DFT results

PbSnTe₂ in R3̄m, #166, (112̄0) face, 4.5 Å thick | HSE06 | valence band maximum below the vacuum level 4.98 eV
SnGe₃Se₈ in C2, #5 | LDA | computed band gap 1.46 eV
Sc₆Sn₂O in P3̄m1, #164, (0001) face, 20.4 Å thick | r²SCAN | work function 3.82 eV
InSbTe₂S in Cm, #8 | r²SCAN+D3(BJ)-ATM | ΔHf -0.32 eV/atom
In₂HfCl₂Br₄ in C2/m, #12, (110) face, 11.7 Å thick | PBEsol | surface energy σ 0.02 J m⁻²
Nb₆VPd in I4/mmm, #139, substitutional platinum impurity at the palladium site, 1 out of 4 | r²SCAN | a 4.604 Å | unit-cell parameter c 12.90 Å | average of the 8 shortest interatomic distances from the doping site 2.800 Å | relative change in mean atomic volume -0.011 %
Mo₂Si₃C₅ in Imm2, #44 | PET-MAD-S 1.6 (machine-learned potential) | ΔHf 0.23 eV/atom
ZrIr₂Pd in P4/mmm, #123, neutral vacant palladium site, vs. pure elements, 32 atoms/cell | HSE06 (remark: doubtful: it includes the strain energy of another functional's geometry) | E_form 3.15 eV